Computed values

compound, method, remark, B-N distance in the transition state (breaking bond) [Å], magnitude of the transition state's imaginary frequency (rigid slab) [cm-1], net Bader charge on the adsorbate in the transition state [e], zero-point correction to the forward barrier [eV]
"B-transfer step from adsorbed BNB to the Ru(10-15) surface, BNB* → BN* + B*", rev-vdW-DF2, -, 2.10, 351, -0.57, -0.05
B–N bond scission of BN* to B* + N* over the Al termination of Al3Ti(110), rev-vdW-DF2, -, 2.12, 23, -4.42, -0.02
B–N bond breaking in BN* to yield B* and N* on Si-terminated IrSi(011) (crystal axes b < a < c), rev-vdW-DF2, -, 2.12, 210, -1.49, -0.07
the reaction BN* → B* + N* on Ni/Si-terminated NiSi(111), rev-vdW-DF2, "the barrier may be far too high, as the path may not begin at the reactant's lowest pose", 2.25, 82, -2.59, -0.07
decomposition of the BN adsorbate to B and N adatoms on molybdenum (110), rev-vdW-DF2, -, 2.14, 308, -1.59, -0.07
decomposition of the BN adsorbate to B and N adatoms on iridium (111), rev-vdW-DF2, -, 2.23, 280, -0.18, -0.03
B–N bond scission of BN* to B* + N* over the Si termination of TaSi2(10-12), rev-vdW-DF2, -, 2.05, 277, -2.81, -0.04
scission of BN* to B* + N* on MnP-structured RhSi(011) with Si termination (axes b < a < c), rev-vdW-DF2, -, 2.24, 153, -1.64, -0.06